Relaxed structures from a DFT study of a free-standing (-111) film of 6 cation layers cut from monoclinic (P21/c) ZrO2; 2×1 cell, bare, doped with 2 La for Zr and 1 O vacancy per 89 Å² cell

They can include metastable forms, forms that only their symmetry keeps from distorting, and reference structures, such as a clean host or a free molecule. Many lattices were held, and may come from another functional. Learned potentials proposed many of the starting structures, and made any amorphous part.

A film (2 La, 95 O and 46 Zr atoms), relaxed in r2SCAN+rVV10:
143
Lattice="13.5194 0 0 3.2553 6.5656 0 0 0 32.4" pbc="T T F"
O 8.579 4.379 7.002
O 15.352 4.379 6.999
O 5.594 3.515 7.445
O 12.36 3.507 7.433
O 0.331 0.149 7.546
O 7.079 0.154 7.542
O 3.429 2.337 7.908
O 10.187 2.337 7.894
Zr 3.6 4.47 7.892
Zr 10.349 4.465 7.882
Zr 5.436 1.558 8.172
Zr 12.204 1.553 8.154
O 7.322 6.523 8.185
O 14.079 6.524 8.167
Zr 2.115 0.846 8.448
Zr 8.866 0.85 8.43
Zr 7.211 4.455 8.435
Zr 13.977 4.454 8.418
O 14.171 2.295 8.949
O 7.396 2.294 8.956
O 11.968 5.419 9.137
O 5.209 5.42 9.161
O 9.169 4.548 9.496
O 2.409 4.559 9.501
O 5.175 1.866 10.145
O 11.954 1.865 10.12
O 2.398 1.132 10.529
O 9.15 1.126 10.506
O 6.955 4.249 10.739
O 13.719 4.242 10.73
Zr 7.148 2.053 11.075
Zr 13.935 2.059 11.068
O 3.465 6.564 11.181
O 10.219 6.561 11.179
Zr 5.43 5.628 11.303
Zr 12.2 5.622 11.267
Zr 8.906 5.002 11.489
Zr 15.675 5 11.49
O 10.886 4.083 11.627
Zr 10.658 2.054 11.74
O 4.123 4.087 11.656
Zr 3.896 2.053 11.801
O 14.169 6.424 12.037
O 7.387 6.41 12.084
O 1.926 2.968 12.297
O 8.682 2.954 12.272
O 12.616 2.157 12.639
O 5.844 2.152 12.664
O 5.189 6.128 13.335
O 11.99 6.101 13.292
O 9.165 5.232 13.664
O 15.897 5.299 13.71
O 3.647 1.813 13.943
O 10.429 1.85 13.873
Zr 7.135 6.159 14.239
Zr 13.948 6.211 14.205
O 6.945 4.12 14.31
O 13.702 4.159 14.316
Zr 2.152 3.272 14.532
Zr 8.91 3.254 14.457
Zr 12.413 2.596 14.635
Zr 5.629 2.558 14.704
O 0.85 1.697 14.835
O 7.641 1.693 14.803
Zr 10.695 6.223 14.835
Zr 3.896 6.213 14.905
O 4.12 4.009 15.176
O 10.872 3.974 15.244
O 5.448 0.493 15.341
O 12.149 0.617 15.452
O 12.707 6.393 15.803
O 5.851 6.215 15.892
O 15.32 3.713 16.516
O 8.653 3.871 16.507
O 6.002 2.75 16.862
O 12.583 2.92 16.9
O 10.635 5.951 16.947
O 3.584 6.171 17.09
Zr 10.665 3.872 17.383
O 3.584 1.55 17.472
O 10.365 1.857 17.648
La 3.975 3.817 17.589
Zr 12.345 0.949 17.693
Zr 9.18 0.177 17.816
Zr 2.152 0.345 17.845
La 5.553 0.395 17.804
O 14.347 5.917 18.019
Zr 7.43 3.509 18.097
Zr 14.105 3.867 18.129
O 14.257 1.704 18.498
O 7.703 1.535 18.56
O 6.038 5.053 18.558
O 12.141 4.767 18.671
O 9.203 4.43 18.901
O 2.369 3.843 19.18
O 12.167 1.253 19.76
O 5.44 1.383 19.851
O 2.582 0.606 20.102
O 9.364 0.466 20.159
O 7.189 3.554 20.325
O 13.79 3.602 20.401
Zr 14.118 1.468 20.642
O 3.703 5.94 20.595
Zr 7.377 1.394 20.716
O 10.392 5.956 20.82
Zr 12.365 5.028 20.904
Zr 5.685 5.086 20.86
O 4.343 3.529 21.094
O 10.993 3.45 21.056
Zr 2.331 4.441 21.108
Zr 9.085 4.395 21.075
Zr 10.862 1.384 21.324
Zr 4.11 1.476 21.35
O 7.58 5.812 21.616
O 14.347 5.787 21.695
O 8.888 2.335 21.907
O 2.134 2.397 21.908
O 12.848 1.597 22.278
O 6.083 1.654 22.331
O 12.126 5.411 22.906
O 5.375 5.481 22.857
O 9.312 4.616 23.221
O 2.587 4.631 23.267
O 3.868 1.184 23.467
O 10.633 1.177 23.462
Zr 2.41 2.639 23.984
Zr 9.162 2.628 23.972
Zr 7.325 5.584 23.956
Zr 14.078 5.581 23.985
Zr 5.835 1.921 24.288
Zr 12.593 1.914 24.25
O 7.224 3.518 24.273
O 13.982 3.514 24.265
O 1.087 1.13 24.478
O 7.849 1.124 24.494
Zr 4.184 5.582 24.489
Zr 10.932 5.563 24.511
O 4.199 3.328 24.878
O 10.943 3.328 24.864
O 8.934 6.511 24.968
O 15.697 6.534 24.974
O 5.952 5.667 25.373
O 12.698 5.669 25.401

A film (2 La, 95 O and 46 Zr atoms), relaxed in r2SCAN+rVV10:
143
Lattice="13.5194 0 0 3.2553 6.5656 0 0 0 32.4" pbc="T T F"
O 8.574 4.382 7.04
O 15.38 4.379 6.997
O 12.37 3.509 7.427
O 0.354 0.133 7.539
O 7.084 0.148 7.546
O 5.612 3.513 7.466
O 3.447 2.316 7.872
O 10.203 2.326 7.873
Zr 3.626 4.458 7.894
Zr 10.345 4.455 7.906
Zr 12.226 1.549 8.128
Zr 5.455 1.549 8.176
O 7.346 6.517 8.247
O 14.099 6.518 8.168
Zr 2.131 0.84 8.446
Zr 8.88 0.844 8.424
Zr 13.994 4.447 8.405
Zr 7.217 4.447 8.488
O 14.184 2.294 8.917
O 7.408 2.277 8.972
O 11.97 5.412 9.142
O 5.224 5.419 9.184
O 2.438 4.519 9.504
O 9.182 4.506 9.537
O 5.175 1.916 10.145
O 11.973 1.873 10.099
O 9.187 1.096 10.481
O 2.392 1.162 10.527
O 13.733 4.269 10.691
O 6.947 4.22 10.788
Zr 13.96 2.084 11.05
Zr 7.152 2.03 11.09
O 0.201 0.013 11.154
O 10.219 6.541 11.153
Zr 12.197 5.636 11.251
Zr 5.439 5.65 11.335
Zr 8.904 4.972 11.541
Zr 15.688 5.013 11.473
Zr 10.704 2.073 11.7
O 4.133 4.098 11.696
O 10.928 4.095 11.66
Zr 3.901 2.064 11.768
O 7.387 6.43 12
O 14.14 6.397 12.074
O 8.731 2.883 12.2
O 1.906 3.013 12.294
O 12.705 2.245 12.634
O 5.841 2.072 12.717
O 5.072 6.135 13.35
O 11.926 6.293 13.347
O 9.269 5.153 13.691
O 15.852 5.328 13.728
O 10.647 1.796 13.8
O 3.595 2.013 13.938
Zr 13.936 6.276 14.207
O 6.855 3.95 14.29
La 7.248 6.221 14.408
Zr 2.092 3.362 14.545
O 13.633 4.262 14.464
Zr 12.446 2.59 14.666
Zr 5.417 2.762 14.692
La 8.82 2.803 14.669
O 14.363 1.763 14.874
Zr 10.697 5.914 14.915
Zr 3.859 6.272 14.947
O 4.006 4.119 15.339
O 6.06 0.902 15.38
O 10.974 3.949 15.398
O 12.156 0.607 15.504
O 9.232 0.241 15.75
O 5.655 6.227 16.012
O 1.898 3.722 16.583
O 8.689 3.882 16.661
O 5.868 3.014 16.942
O 12.646 2.889 16.997
O 3.549 6.04 17.238
O 10.45 5.993 17.162
O 3.726 1.786 17.392
Zr 3.865 3.896 17.502
O 10.409 1.809 17.617
Zr 10.639 3.833 17.572
Zr 12.387 0.902 17.734
Zr 5.701 0.953 17.696
Zr 9.116 0.233 17.874
Zr 2.358 0.271 17.909
O 14.285 5.898 17.934
O 7.619 5.976 17.994
Zr 14.135 3.843 18.164
Zr 7.381 3.93 18.186
O 7.626 1.679 18.447
O 0.872 1.66 18.512
O 5.407 4.835 18.721
O 12.163 4.788 18.719
O 2.584 3.922 19.086
O 9.329 3.953 19.135
O 5.443 1.363 19.708
O 12.192 1.301 19.754
O 9.359 0.547 20.1
O 2.616 0.551 20.133
O 13.907 3.644 20.34
O 7.139 3.652 20.346
Zr 14.152 1.442 20.644
Zr 7.396 1.455 20.617
O 3.665 5.977 20.763
O 10.422 5.99 20.757
Zr 5.636 5.071 20.915
Zr 12.395 5.068 20.907
Zr 2.351 4.435 21.111
Zr 9.111 4.445 21.131
O 4.329 3.504 21.226
O 11.092 3.501 21.228
Zr 10.881 1.445 21.328
Zr 4.136 1.451 21.322
O 7.593 5.826 21.666
O 14.344 5.819 21.658
O 2.138 2.375 21.887
O 8.893 2.371 21.886
O 6.114 1.627 22.253
O 12.863 1.633 22.27
O 5.378 5.521 22.906
O 12.136 5.516 22.902
O 2.577 4.649 23.25
O 9.341 4.647 23.266
O 3.893 1.211 23.441
O 10.645 1.204 23.447
Zr 9.183 2.65 23.966
Zr 2.423 2.653 23.962
Zr 7.329 5.615 23.978
Zr 14.09 5.61 23.971
Zr 5.851 1.946 24.229
Zr 12.609 1.945 24.24
O 7.224 3.543 24.214
O 13.987 3.542 24.224
O 1.105 1.164 24.501
O 7.862 1.165 24.503
Zr 4.189 5.601 24.515
Zr 10.952 5.601 24.515
O 4.209 3.35 24.854
O 10.97 3.344 24.861
O 8.947 6.563 24.961
O 15.708 6.556 24.961
O 5.96 5.688 25.403
O 12.722 5.687 25.4
